the polar Pca2₁ phase of HfO$_2$ with 12.5 cat.% La and 6.25 cat.% Mo (fully relaxed, single Hf$_{26}$La$_4$Mo$_2$O$_{64}$ SQS) was studied in r²SCAN+rVV10, where its effective number of nearest neighbors of O equals 3.1 and its average length of bonds to O equals 2.115 angstrom.
the polar Pca2₁ phase of HfO$_2$ with 12.5 cat.% Ga and 12.5 cat.% Nb (fully relaxed, single Hf$_{24}$Ga$_4$Nb$_4$O$_{64}$ SQS) was studied in r²SCAN+rVV10, where its effective number of nearest neighbors of O equals 3.2 and its average length of bonds to O equals 2.090 angstrom.
Within r²SCAN+rVV10, polar o-Hf$_{0.5}$Zr$_{0.5}$O$_2$ with 12.5% of the cations replaced by Ce ((001) film, -2% epitaxial strain, one Hf$_{14}$Zr$_{14}$Ce$_4$O$_{64}$ SQS supercell) is found to have an effective number of nearest neighbors of O of 3.4 and an average length of bonds to O of 2.137 angstrom.
Pbca Hf$_{0.5}$Zr$_{0.5}$O$_2$ doped with V on 12.5% of cation sites, charge-compensated by vacancies on 3.12% of cation sites (fully relaxed, single Zr$_{14}$Hf$_{13}$V$_4$O$_{64}$ SQS) was studied in r²SCAN+rVV10, where its effective number of nearest neighbors of O equals 3.0 and its average length of bonds to O equals 2.069 angstrom.
Within r²SCAN+rVV10, (Al, Ta):HfO$_2$, antipolar orthorhombic Pbca, Al/(all cations) = 6.25%, Ta/(all cations) = 6.25% (fully relaxed, single Hf$_{28}$Al$_2$Ta$_2$O$_{64}$ SQS) is found to have an effective number of nearest neighbors of O of 3.4 and an average length of bonds to O of 2.112 angstrom.
tetragonal (P42/nmc) Hf0.5Zr0.5O2 with Ga on 12.5% of the cation sites and compensating vacancies on 3.12% of the O sites (clamped to the polar phase's (001) plane at -2% biaxial strain, in its own lowest orientation, one quasi-random Hf14Zr14Ga4O62 cell) was studied in r²SCAN+rVV10 (remark: the tetragonal cell is distorted, and is tetragonal only on average), where its effective number of nearest neighbors of O equals 3.2 and its average length of bonds to O equals 2.097 angstrom.
Hf$_{0.5}$Zr$_{0.5}$O$_2$:Y (Pca2₁, 12.5% cation-site substitution, 3.12% of O sites vacant for charge balance) ((001) film, -2% epitaxial strain, one Hf$_{14}$Zr$_{14}$Y$_4$O$_{62}$ SQS supercell) was studied in r²SCAN+rVV10, where its effective number of nearest neighbors of O equals 3.4 and its average length of bonds to O equals 2.130 angstrom.
Within r²SCAN+rVV10, antipolar orthorhombic (Pbca) ZrO2 with Lu on 12.5% of the cation sites and Ta on 12.5% of the cation sites (stress-free, one quasi-random Zr24Lu4Ta4O64 cell) is found to have an effective number of nearest neighbors of O of 3.4 and an average length of bonds to O of 2.137 angstrom.
Cd-doped, O-deficient tetragonal Hf$_{0.5}$Zr$_{0.5}$O$_2$ (P42/nmc) with Cd on 3.12% of cation sites and compensating vacancies on 1.56% of O sites (fully relaxed, single Zr$_{16}$Hf$_{15}$CdO$_{63}$ SQS) was studied in r²SCAN+rVV10, where its effective number of nearest neighbors of O equals 3.3 and its average length of bonds to O equals 2.148 angstrom.
the polar Pca2₁ phase of HfO$_2$ with 6.25 cat.% Y and 6.25 cat.% Ta ((001) film, 0% epitaxial strain, one Hf$_{28}$Y$_2$Ta$_2$O$_{64}$ SQS supercell) was studied in r²SCAN+rVV10, where its effective number of nearest neighbors of O equals 3.4 and its average length of bonds to O equals 2.129 angstrom.
Within r²SCAN+rVV10, Ti-doped monoclinic Hf$_{0.5}$Zr$_{0.5}$O$_2$ (P21/c) with 6.25% of cation sites substituted (coherent with the (111) plane of the polar phase at +1% biaxial strain, in its own most stable orientation, one SQS supercell (Hf$_{15}$Zr$_{15}$Ti$_2$O$_{64}$)) is found to have an effective number of nearest neighbors of O of 3.4 and an average length of bonds to O of 2.114 angstrom.
cation–anion codoped Pca2₁ Hf$_{0.5}$Zr$_{0.5}$O$_2$ (Ga on 6.25% of cation sites, F on 3.12% of anion sites) (fully relaxed, single Hf$_{15}$Zr$_{15}$Ga$_2$O$_{62}$F$_2$ SQS) was studied in r²SCAN+rVV10, where its effective number of nearest neighbors of O equals 3.3, its average length of bonds to O equals 2.122 angstrom, its effective number of nearest neighbors of F equals 2.7 and its average length of bonds to F equals 2.183 angstrom.